First-principles data

decomposition of adsorbed SiHBr₃ to adsorbed SiHBr₂ and adsorbed Br on the silicon-terminated (101̄1) face of hexagonal MoSi₂
functional: harmonic transition-state theory on rev-vdW-DF2
remark: this method missed its lab check on barriers; the saddle is mainly another motion than the bond's breaking; further bonds break past the saddle
log10 of the forward rate coefficient in s⁻¹ at 200 °C: 9.7
log10 of the forward rate coefficient in s⁻¹ at 300 °C: 10.2
log10 of the forward rate coefficient in s⁻¹ at 400 °C: 10.5
log10 of the probability of reaction per surface impingement from the gas at 300 °C: -2.5

Al₂Lu [Fd3̄m], random vacancies on the Al sublattice, 5.9 per 100 lattice sites, or 9% of the Al sites, atoms at rest, averaged over directions
functional: LDA + Kubo-Greenwood on PBEsol geometries
remark: not checked against measurements
ρ0: 84.1 μΩ-cm
ρ_res/c (c = defect concentration): 14 μΩ cm per % of sites

I atom loss from gaseous TaCl₃I to form TaCl₃
functional: ωB97M-V//ωB97X-D3(BJ)
remark: not checked against measurements; includes a large, rough spin-orbit shift; a ground state's spin is unsure; spin-contaminated
bond dissociation energy at 0 K: 2.74 eV

TiO₂(001) (anatase, hydroxylated, terminal OH at 4.7 nm⁻²), F atom (in C2F3O2; bonded to C; one of 3 alike) of the adsorbed product of the step OH* + CF3COOH → O2CCF3* + H2O, coverage 0.78 per nm²
functional: PBEsol ΔSCF on r2SCAN+rVV10 geometries
remark: not checked against measurements; the real surface's full reconstruction is left out; the product may have lower forms
F 1s BE shift (reference: F attached to C in CF₃COOH vapor): -1.24 eV